Simulation summary

formula	case	method	remark	result
gas-phase reaction CH2CHCHO → CH2CHCO + H	-	rev-vdW-DF2//PBE0-D3(BJ)	-	ΔH_rxn at 298 K 358.2 kJ/mol
zinc blende ZnO with Na on 25% of the cation sites and Ga on 25% of the cation sites	stress-free, one quasi-random Zn24Na12Ga12O48 cell	r2SCAN meta-GGA	not checked against measurements	lattice parameter a 4.637 angstrom
m-HfO2	F in an interstitial position paired with Al on the Hf site (F_i–Al_Hf), charge -1, spin 1/2, about C1 symmetry, nucleus: O with 3 Hf at 2.06 to 2.13 Å, 2.49 Å from the atom with the most spin	DD-PBE0 on HSE06 geometries	this charge is never the stable one	a_iso(¹⁷O) -6.31 MHz; oxygen-17 anisotropic hyperfine constant b, defined by A∥ = a + 2b -6.19 MHz; ∫(ρ↑ − ρ↓) dV over the atom's Voronoi cell 0.034 electrons
(111) SrF2	reaction Sr* + 2 F* + 2 H2(g) → Sr vacancy + SrH2(g) + 2 HF(g) at a top Sr atom (originally bonded to 7 F), 1.29 nm² cell	HSE06-D3(BJ)//r²SCAN+rVV10	r2SCAN+rVV10 missed its lab check on which materials etch	overall reaction energy, normalized per atom removed 10.97 eV
amorphous In-Zn oxide (In:Zn = 1:1)	O atom (bonded to 3 In and 1 Zn; 2.71 Å from the defect) at an O vacancy holding one H (charge +1; as H on metal; the missing O was bonded to 3 In and 1 Zn; nearest metals In at 2.0 Å, In at 2.3 Å, In at 2.5 Å, Zn at 2.6 Å and Zn at 2.6 Å)	HSE06 on r²SCAN geometries	such values missed their lab check; a learned potential made the glass	¹⁷O NMR quadrupolar coupling parameter C_Q 3.31 MHz
gaseous GaCl(OH2)	name: aquachlorogallium	ωB97M-V//ωB97X-D3(BJ)	not checked against measurements	vertical IP 9.37 eV; AIE 8.67 eV; adiabatic EA (anion relaxes to weakly associated fragments) 0.27 eV; E(neutral) − E(anion) at the optimised anion geometry (weakly bound fragments) 0.73 eV
Cl substituting for Co at the coincidence interface of Si-terminated CoSi2(111) with bcc Ta(110)	one solute atom per 1.22 nm², matched at 5:8 surface cells, rotated by 24.7°, Ta strained by 0.5% and -1.5%	RPBE	not checked against measurements; an idealized interface, with no sites tried inside the Ta; the solute relaxes over 1 Å off that site	energy of the solute at its most stable segregation site minus that on a substitutional site in bulk CoSi2 -0.86 eV
Σ19 (331)[1-10] symmetric tilt grain boundary in diamond-cubic Ge	-	r2SCAN meta-GGA	from thin grains and few k-points, so it can be tenths of an eV off	topmost occupied level with respect to the bulk VBM -0.09 eV; E_LUL − E_CBM,bulk -0.16 eV
substitutional S on the W site in freestanding 2H-WS2 monolayer	-	rev-vdW-DF2	-	stable charge state at midgap Fermi level 0.00 e
CH2NH adsorbed on RhSi(011) (MnP type, b < a < c setting) with Si termination	-	rev-vdW-DF2	-	ZPE change on adsorption 0.08 eV; net atoms-in-molecules (AIM) charge of the adsorbate -1.16 e; Δφ on adsorption at 1.58 nm² per adsorbate -0.32 eV; highest harmonic vibrational frequency of the adsorbate 3381 cm⁻¹
a-Si3N4 with 4.3 NH2/nm² and 4.3 NH/nm²	reaction [C6H5S]* + Mo(CO)6 → [C6H5S]Mo(CO)5* + CO at a full inhibitor layer of benzenethiol (bound by PhSH + NH2* → C6H5S* + NH3; 3.4 per nm²), 1.16 nm² cell	optB88-vdW//r²SCAN+rVV10	not checked against measurements; an unconfirmed saddle; its edge-sharing tetrahedra may be unusually reactive; one patch of a glass that a learned potential made; the slab has a lower form	apparent barrier (transition state vs. separated reactants) 2.07 eV; E_TS − E_IS, with the adsorbed state as initial state (IS) 2.65 eV
amorphous InGaZnO4 quenched at 270 K/ps	Ga atom (bonded to 5 O; 2.28 Å from the defect) at interstitial H (charge -1; as a hydroxyl; nearest metals Ga at 2.3 Å, Ga at 2.3 Å, Zn at 2.4 Å, Zn at 2.5 Å and In at 3.2 Å)	r2SCAN meta-GGA	such values missed their lab check; a learned potential made the glass; metals trap two of the electrons, and in HSE06 such forms are almost never as stable as charge +1; includes a lasting rearrangement of the glass	quadrupole interaction constant C_Q of the ⁷¹Ga nucleus -13.5 MHz; asymmetry parameter η of the electric field gradient tensor 0.88
water-induced Ge–Si bond scission in aqueous Ge(OH)2F-SiH3 (a molecular model of SiGe)	3 further explicit waters, in pure water, associative path	PBE0-D3(BJ)/SMD//B3LYP-D4	this method missed its lab check	reactant-complex free energy at 25 °C, referenced to the free reactants 11.2 kJ/mol; G_rel of the 1st TS (Ge–O formation with 2-fold H transfer, 25 °C, separated reactants as reference) 51.3 kJ/mol; Gibbs free energy of the first intermediate (adduct) relative to the separated reactants at 25 °C 49.3 kJ/mol; G(INT2) − G(separated reactants) at 25 °C (bond broken, new group on the center) 167.0 kJ/mol; Gibbs free energy change at 25 °C from the separated reactants to the third transition state (2 H transfers) 173.5 kJ/mol; free energy of the product complex with respect to the isolated reactants at 25 °C 16.8 kJ/mol
Si(100)-(2×1) with one OH and one H coadsorbed on each dimer in a non-alternating arrangement along the row	Al atom (bonded to 3 C, and to O of the surface) of intact adsorbed AlMe3, coverage 0.85 per nm²	r²SCAN+rVV10	at best metastable, as a reacted form is lower	minimum Al–C bond length 1.97 angstrom; longest Al–C bond 1.99 angstrom; length of the Al-O bond to the substrate 1.95 angstrom; z − z(top heavy atom of the adsorbate-free surface) 1.5 angstrom
amorphous multicomponent oxide with In, Ga and Zn cations in a mole ratio of 1:3:2	O atom (neighbours Ga at 1.96 Å (which has 5 O), Zn at 1.97 Å (4 O), Zn at 1.98 Å (5 O), Zn at 2.06 Å (4 O); 3.55 Å from the defect) at an O vacancy (charge 0; the missing O was bonded to 1 In, 1 Ga and 2 Zn; nearest metals Ga at 1.4 Å, Zn at 1.4 Å, In at 2.5 Å, Zn at 2.7 Å and Zn at 3.4 Å)	HSE06 ΔSCF on r²SCAN geometries	not checked against measurements; a learned potential made the glass	ΔBE(O 1s) relative to the O mean in the defect-free film -0.63 eV
the reaction CHCO* → CHC* + O* on Ir(211)	-	harmonic transition-state theory on r²SCAN+rVV10//rev-vdW-DF2	the same calculation in rev-vdW-DF2 missed its lab check on barriers	log10 of the forward rate coefficient in s⁻¹ at 200 °C -4.0; log10 of the forward rate coefficient in s⁻¹ at 300 °C -1.0; log10 of the forward rate coefficient in s⁻¹ at 400 °C 1.2; 300 °C reverse rate constant per site at unit coverages, log10(k/s⁻¹) -6.6